adsorbate-free Cu(110), surface Cu atom (bonded to 7 Cu, and to C of the adsorbate; 0.1 Å above the adsorbate-free surface's top heavy atom) beside the adsorbed product of the step AlMe3 → AlMe2* + Me*, coverage 0.93 × 10¹⁴ cm⁻² by r2SCAN+rVV10 (remark: the product may have lower forms) → minimum Cu–Cu bond length 2.41 Å, longest Cu-Cu bond distance 2.54 Å, distance from surface Cu to the bonded C atom of the adsorbate 2.14 Å